Calculated properties

With HISS, we obtain for interstitial H near the interface of nitrided SiO2 on 4H-SiC(11-20) (1.5 Å into the 4H-SiC from interface 2, bonded to 1 N at charge +1, bonded to 2 Si at charge -1) (remark: one site in one model; a metastable level in HSE06; the same calculation in HSE06 missed its lab check) a +1/0 CTL referenced to the 4H-SiC VBM of 2.34 eV.